hexagonal Sr₃CrN₃ (0001) (space group P6₃/m), 10.4 Å film / DFT-r2SCAN / nearest-neighbor distance averaged over all atoms 2.111 angstrom / distance between the top and bottom atomic planes of the slab 7.796 angstrom / minimum atomic pair distance r_min 1.728 angstrom
orthorhombic NiSi₃P₄ (space group Fmm2), substitutional arsenic on the silicon site (AsSi) (site 2 of 2), under +0.75% of biaxial strain in the (110) plane, 1 in 12 / MACE-MPA-0 (machine-learned potential) / ΔE_sub 1.12 eV
CaO (calcia), (001) surface, 4.8 Å film / HSE06@PBE / theoretical lowest direct bandgap 4.010 eV; vs experiment: bulk CaO (NaCl structure, Fm-3m): smallest direct gap = 6.88 eV (2 K, at X)
δ-WN (space group P-6m2) / WC / average DOS within approximately ±0.4 eV of the Fermi level 0.523 states/eV per atom
trigonal GaAl₂P₃ (space group P3m1) / DFT (LDA) / unit-cell parameter a 3.833 angstrom / lattice parameter c 9.388 angstrom / crystallographic density Dx 3.011 g/cm³ / nearest-neighbor distance averaged over all atoms 2.345 angstrom / minimum atomic pair distance r_min 2.340 angstrom
trigonal ordered Na₀.₅Li₀.₅TaO₂ (space group P3̄m1), under -0.8% of biaxial strain in the (0001) plane / DFT-PBEsol / theoretical max. energy gap near EF 1.621 eV / theoretical HOMO-LUMO energy gap ΔEHL 1.621 eV
tetragonal ordered Mg₀.₂₅Cd₀.₅Zn₀.₂₅Te (space group I4̄) / PET-OMat-S (machine-learned potential) / V/N 34.1 Å^3/atom
trigonal SiC (silicon carbide) (space group P3m1), substitutional phosphorus on the silicon site (PSi) (site 3 of 5), 1 in 20 / DFT-PBEsol (remark: doubtful: it includes the strain energy of another functional's geometry) / ΔE_sub 1.62 eV
molybdenite (molybdenum(IV) sulfide) (space group P6₃/mmc), substitutional rhenium on the molybdenum site (ReMo), 1 in 8 / DFT-PBEsol (remark: doubtful: it includes the strain energy of another functional's geometry) / ΔE_sub 1.89 eV
Cd (cadmium metal), (111) surface slab, about 13 Å thick / DFT-PBEsol / theoretical electronic band gap 0.00 eV
antifluorite diberyllium boride (311) (space group Fm3̄m), 11.0 Å film / DFT-r2SCAN / average DOS within approximately ±0.2 eV of the Fermi level 0.296 states/eV per atom
triclinic ordered Na₄Sn₀.₅Ge₀.₅O₃ (space group P1) / DFT-r2SCAN (remark: doubtful: it includes the strain energy of another functional's geometry) / mixing energy relative to Na₄SnO₃ and Na₄GeO₃ in the P1 structure 2.005 meV/atom